At the r2SCAN level, the (10-12) surface of GaSiAsO6 in P312 shows a surface energy γ of 1.25 J/m2.

According to r2SCAN, the (210) facet of ScNi in No. 62 (nonmagnetic calculation) has a surface energy γ of 1.46 J/m2.